Simulation summary

formula & symmetry & case & method & remark & result \\
\hline
SrAuP & Immm & - & GGA-PBEsol & - & bulk modulus B$_{0}$ 72 GPa \\
Sr$_{2}$PdGa$_{3}$ & P-6m2 & H$_\text{i}^{0}$ defect, 24-atom cell & MGGAC & - & electronic density of states near the Fermi level (within about 0.4 eV) 0.486 states/eV per atom \\
Ti2ZnSb3 & P-4m2 & In substituting for Zn, 1 in 4 & r2SCAN+SOC & - & electronic density of states near the Fermi level (within about 0.4 eV) 0.599 states/eV per atom \\
CdSiSbAs & I2$_{1}$2$_{1}$2$_{1}$ & - & HSE12 & - & calculated energy band gap 1.08 eV \\
Y6AsS5 & C2/m & - & mBEEF & - & electronic density of states near the Fermi level (within about 0.4 eV) 0.401 states/eV per atom \\
Sc$_{3}$Cu$_{6}$Ga$_{5}$ & C2/m & - & HISS & - & electronic density of states near the Fermi level (within about 0.4 eV) 0.363 states/eV per atom \\
Ta$_{6}$Nb$_{5}$ & C2/m & (001)-oriented surface, 6.2 Å film & GGA-PBEsol & - & electronic density of states near the Fermi level (within about 0.2 eV) 1.071 states/eV per atom \\
Ti$_{6}$CoS$_{2}$ & P-62m & (10-10)-oriented surface, 11.6 Å film & GGA-PBEsol & - & net magnetization 0.10 μB per atom \\
SbSe$_{2}$ & - & Sb$_\text{Se}^{0}$ defect in a sheet, 48-atom cell, Se-rich & r²SCAN & doubtful & defect formation energy -0.05 eV \\
KAg$_{3}$ZrSe$_{4}$ & P-43m & - & r²SCAN & - & a-axis lattice constant 6.489 Å \\
Nb$_{2}$Au$_{3}$ & I4/mmm & - & SevenNet-0 (machine-learned potential) & - & softest optical mode frequency at q = 0 (negative if unstable) 53.65 cm⁻¹ \\
1T-cobalt diselenide & - & 2D form, 1 layer & r2SCAN+rVV10 & - & mean NN distance 2.356 Å; thickness t measured between outermost atomic centres 2.761 Å; a-axis lattice constant 3.307 Å \\
RbGeFBr$_{2}$ & P2$_{1}$/m & Ga$_\text{Ge}$ defect, 1 in 6 & HSE & - & ΔE$_{sub}$ 0.23 eV \\
Zr4NiCu & I422 & - & DFT-LDA & - & electronic density of states near the Fermi level (within about 0.2 eV) 1.086 states/eV per atom \\
CuGeAsSe & R3m & Se$_\text{i}^{0}$ defect, 28-atom cell & r²SCAN & - & largest displacement magnitude among host-lattice atoms 1.155 Å \\
Ca$_{2}$Pd$_{2}$SnGe$_{3}$ & Cm & - & PET-MAD-S 1.6 (machine-learned potential) & - & bulk modulus B$_{0}$ 70 GPa \\